Calculated properties

* YSc2Pd3 (P4/mmm, No. 123): r2SCAN-L E_f -0.84 eV/atom
* LaNiSiN (P4/nmm, No. 129): SevenNet-0 (machine-learned potential) second-order elastic constant C44 47.23 GPa, ν_H 0.375, polycrystalline P-wave velocity 5.348 km s⁻¹, S-wave velocity of the polycrystalline material 2.389 km s⁻¹, Debye temperature from elastic constants 323.1 K
* ordered Hf1.5Ti1.5Au (Pmmm, No. 47), 1 + 1 superlattice: r2SCAN E_f -0.26 eV/atom
* GeSb2Se4, ultrathin sheet, two layers, parallel, Se over Se: r2SCAN+rVV10 bilayer E_bind per unit area 0.187 J/m2